Calculated properties

At the the Boltzmann equation for a metal (r²SCAN, scaled by Ziman's formula, with PBEsol's spin-orbit correction) level, Au4LaBa3 (P4/mmm) shows a phonon-limited resistivity at 77 K from the Ziman formula (r2SCAN, including any spin-orbit correction) of 10.24 micro-ohm cm.
At the the Boltzmann equation for a metal (r²SCAN, scaled by Ziman's formula, with PBEsol's spin-orbit correction) level, Hf2ZrIrN (Cmcm) shows a phonon-limited resistivity at 77 K from the Ziman formula (r2SCAN, including any spin-orbit correction) of 7.80 micro-ohm cm.
According to the Boltzmann equation for a metal (r²SCAN, scaled by Ziman's formula, with PBEsol's spin-orbit correction), AlTa4C3 MAX phase has a phonon-limited resistivity at 77 K from the Ziman formula (r2SCAN, including any spin-orbit correction) of 7.36 micro-ohm cm.
At the the Boltzmann equation for a metal (r²SCAN, scaled by Ziman's formula, with PBEsol's spin-orbit correction) level, Th3Si2 (P4/mbm) shows a phonon-limited resistivity at 77 K from the Ziman formula (r2SCAN, including any spin-orbit correction) of 13.04 micro-ohm cm.
According to the Boltzmann equation for a metal (r²SCAN, scaled by Ziman's formula, with PBEsol's spin-orbit correction), IrY3O (Cmcm) has a phonon-limited resistivity at 77 K from the Ziman formula (r2SCAN, including any spin-orbit correction) of 17.09 micro-ohm cm.
According to the Boltzmann equation for a metal (r²SCAN, scaled by Ziman's formula, with PBEsol's spin-orbit correction), TaNiB (Cmcm) has a phonon-limited resistivity at 77 K from the Ziman formula (r2SCAN, including any spin-orbit correction) of 2.87 micro-ohm cm.
At the the Boltzmann equation for a metal (r²SCAN, scaled by Ziman's formula, with PBEsol's spin-orbit correction) level, BePd6Sb2 (P-62m) shows a phonon-limited resistivity at 77 K from the Ziman formula (r2SCAN, including any spin-orbit correction) of 3.84 micro-ohm cm.
According to the Boltzmann equation for a metal (r²SCAN, scaled by Ziman's formula, with PBEsol's spin-orbit correction), B20 GaPt has a phonon-limited resistivity at 77 K from the Ziman formula (r2SCAN, including any spin-orbit correction) of 6.72 micro-ohm cm.
At the the Boltzmann equation for a metal (r²SCAN, scaled by Ziman's formula, with PBEsol's spin-orbit correction) level, ordered Hf0.5Zr0.5C (P4/mmm) shows a phonon-limited resistivity at 77 K from the Ziman formula (r2SCAN, including any spin-orbit correction) of 1.04 micro-ohm cm.
At the the Boltzmann equation for a metal (r²SCAN, scaled by Ziman's formula, with PBEsol's spin-orbit correction) level, TaHfN (P4/nmm) shows a phonon-limited resistivity at 77 K from the Ziman formula (r2SCAN, including any spin-orbit correction) of 4.23 micro-ohm cm.
At the the Boltzmann equation for a metal (r²SCAN, scaled by Ziman's formula, with PBEsol's spin-orbit correction) level, Ni4Hf3Si4 (Immm) shows a phonon-limited resistivity at 77 K from the Ziman formula (r2SCAN, including any spin-orbit correction) of 4.52 micro-ohm cm.
At the the Boltzmann equation for a metal (r²SCAN, scaled by Ziman's formula, with PBEsol's spin-orbit correction) level, Hf4C3O (Cmmm) shows a phonon-limited resistivity at 77 K from the Ziman formula (r2SCAN, including any spin-orbit correction) of 1.53 micro-ohm cm.
At the the Boltzmann equation for a metal (r²SCAN, scaled by Ziman's formula, with PBEsol's spin-orbit correction) level, Sn4SbSe7 (P-3m1) (spin-orbit: if heavy) shows a phonon-limited resistivity at 77 K from the Ziman formula (r2SCAN, including any spin-orbit correction) of 82.76 micro-ohm cm.
At the the Boltzmann equation for a metal (r²SCAN, scaled by Ziman's formula, with PBEsol's spin-orbit correction) level, HfGeSe (P4/nmm) shows a phonon-limited resistivity at 77 K from the Ziman formula (r2SCAN, including any spin-orbit correction) of 3.68 micro-ohm cm.
According to the Boltzmann equation for a metal (r²SCAN, scaled by Ziman's formula, with PBEsol's spin-orbit correction), ordered Hf0.8Ti0.2N (R-3m) has a phonon-limited resistivity at 77 K from the Ziman formula (r2SCAN, including any spin-orbit correction) of 2.92 micro-ohm cm.
According to the Boltzmann equation for a metal (r²SCAN, scaled by Ziman's formula, with PBEsol's spin-orbit correction), CdHf3N (Cmcm) has a phonon-limited resistivity at 77 K from the Ziman formula (r2SCAN, including any spin-orbit correction) of 7.92 micro-ohm cm.